First-principles data

With r2SCAN-L, we obtain for VNbSiGe (Pmm2) (on the lattice of TiNbSiGe) a density of states within about 0.2 eV of the Fermi level of 0.706 states/eV per atom and a mean Fermi velocity of 4.253 10⁵ m/s.

With DFT-r2SCAN, we obtain for ordered Cd0.5Zn0.5Te (Pmn2_1) (remark: without LO-TO splitting) a top optical phonon of 173 cm-1.

Calculations on Ru2GeZn (P4/mmm) with DFT-HSE06 yield a volume of 13 Å³/atom.

With DFT-PBEsol, we obtain for MgNiZn (Imma) (on the lattice of MgIrZn) a phonon-limited resistivity at 300 K of 11 μΩ cm.